Simulation summary

Bi2 Cl1 I1 Te2 (P3m1, No. 156) was studied in PBE+D3(BJ), where its elastic constant C33 equals 26.44 GPa, its elastic constant C44 equals 11.46 GPa and its Poisson's ratio (Hill average) equals 0.268.
Bi2 Cd2 Se5 (P-3m1, No. 164) was studied in rev-vdW-DF2, where its elastic constant C33 equals 52.09 GPa, its elastic constant C44 equals 24.12 GPa and its Poisson's ratio (Hill average) equals 0.272.
Within GGA-PBE, Al1 Ga1 N4 Y2 (P3m1, No. 156) is found to have an elastic constant C33 of 188.6 GPa and an elastic constant C44 of 32.19 GPa.
6H-ZnS (input structure: variant 1 in space group P63mc) was studied in LDA, where its elastic constant C33 equals 151.6 GPa and its elastic constant C44 equals 30.13 GPa.
Within GGA-PBEsol, Hg1 Mg1 Te2 (P4/mmm, No. 123) is found to have an elastic constant C33 of 94.89 GPa, an elastic constant C44 of 17.09 GPa, a Poisson's ratio (Hill average) of 0.315, a longitudinal speed of sound in a polycrystal of 3.389 km/s, a transverse speed of sound in a polycrystal of 1.761 km/s and an elastic Debye temperature of 196.4 K.
wurtzite MgTe was studied in MS2, where its elastic constant C33 equals 62.54 GPa and its elastic constant C44 equals 11.53 GPa.
Within rev-vdW-DF2, CdI2-type SnSe2 is found to have an elastic constant C33 of 27.52 GPa, an elastic constant C44 of 9.54 GPa and a Poisson's ratio (Hill average) of 0.269.
Within AM05, Ba2HfZrO6 (P4/mmm) is found to have an elastic constant C33 of 321.4 GPa, an elastic constant C44 of 92.21 GPa, a Poisson's ratio (Hill average) of 0.235, a longitudinal speed of sound in a polycrystal of 6.373 km/s, a transverse speed of sound in a polycrystal of 3.751 km/s and an elastic Debye temperature of 506.7 K.